DFT results

Task: estimate the rev-vdW-DF2 result for Ru(dmbd)(CO)3 adsorbed on Al-terminated RuAl(100) precovered with 1.2 dmbd per nm² (1.61 nm² cell, dmbd: 2,3-dimethylbutadiene) (remark: this method missed its lab check on clean surfaces).
Answer: adsorption energy E_ads (negative = bound) -1.29 eV

Task: estimate the DFT-r2SCAN result for one impact of a neutral 25 eV Xe atom on fluorinated monoclinic HfO2(-111) surface with 18.3 F atoms per nm² (incident along the normal, on a line that passes 1.14 Å from F 1.0 Å above the top and 1.30 Å from Hf 0.5 Å below the top, slab at 0 K) (remark: not checked against measurements; one trajectory, not a mean; too near zero to tell its sign).
Answer: net energy change of the relaxed slab plus any departed species at rest, relative to the pristine slab and the free projectile 0.00 eV

Q: What does DFT-HSE06 give for substitutional W on an Ga site near the amorphous Al2O3/amorphous InGaZnO4 interface (0.6 Å into the amorphous InGaZnO4 from interface 2, at a site bonded to 5 O) (remark: one site in one model; one charge is only metastable; the glass itself may hold the carrier; an unsure charge correction; includes rebonding)?
A: The optical (vertical) transition level ε_opt(+1→+2) with respect to the valence band maximum of amorphous InGaZnO4 is 0.66 eV, the Franck-Condon relaxation energy in charge state +2 after the vertical transition from +1 is 2.64 eV and the offset ΔQ of the potential energy minima in the configuration coordinate diagram, +2/+1 is 16.9 amu^½ Å.

Q: What does DD-PBE0 on r²SCAN+rVV10 geometries give for perovskite CaTiO3 with 3 Nd for Ca and 3 Al for Ti in 8 formula units (one quasi-random cell, stress-free, space group P1) (remark: not checked against measurements; 4f levels left out)?
A: The computed bandgap energy is 3.89 eV.